Simulation summary

At the r2SCAN+U level, SrInPuBr6 (P-31c) shows an E$_{form}$ of -1.84 eV/atom.

At the r2SCAN+rVV10 level, Fr$_{2}$GeSe$_{4}$ (C2/m) shows an E$_{form}$ of -0.90 eV/atom.

At the r²SCAN level, NpAuGa intermetallic (P6$_{3}$/mmc) shows an E$_{form}$ of -0.61 eV/atom.

According to r²SCAN, TaPd$_{4}$Pt$_{4}$ intermetallic (I4/mmm) has an E$_{form}$ of -0.40 eV/atom.

At the r²SCAN level, sodium aluminum phosphide (NaAlP) (C2/m) shows an E$_{form}$ of -0.59 eV/atom.

At the r²SCAN level, iron cobalt indium carbide (FeCo$_{2}$InC) (P4/mmm) shows an E$_{form}$ of 0.13 eV/atom.

At the r2SCAN+rVV10 level, C9H18O5 (P21) shows an E$_{form}$ of -0.43 eV/atom.

At the r²SCAN level, La4Rh2Zn5 (P2/m) shows an E$_{form}$ of -0.45 eV/atom.

According to r²SCAN, Ti$_{13}$Fe$_{2}$ intermetallic (P-1) has an E$_{form}$ of 0.05 eV/atom.

At the r2SCAN+U level, strontium calcium cobalt fluoride (SrCaCoF$_{7}$) (Pnma) shows an E$_{form}$ of -3.41 eV/atom.

At the r2SCAN+rVV10 level, C$_{6}$H$_{3}$ClN$_{2}$O$_{4}$ (P2$_{1}$/c) shows an E$_{form}$ of -0.09 eV/atom.

At the r2SCAN+U+rVV10 level, RbCrH$_{2}$F$_{6}$ (C2/c) shows an E$_{form}$ of -2.51 eV/atom.